- Ta4Rh5In in P4/mmm, #123, (110) facet, slab thickness = 4.1 Å: HSE12s calculated band-gap energy 0.0 eV